First-principles data

When Pd on Rh(100), at 410 K and 0.05 ML/s is calculated with GGA-PBE, the terrace diffusion barrier is 0.725 eV and the step-down diffusion barrier is 0.814 eV.
We ran VASP (mBJ) on 7 µm of 2H-SiC, doped to 1e16 cm⁻³ and found that its BV is 882 V and its Eth for impact ionization by holes is 4.67 eV.
When a (001)-oriented surface of tetragonal BaLa3PbBi (space group P4/nmm, tetragonal) is calculated with GGA-PBE, the WF is 1.79 eV.
When tetragonal DyNi2BeSi (space group P4/nmm, tetragonal) is calculated with r²SCAN, the mean atomic volume is 13.9 A^3/atom.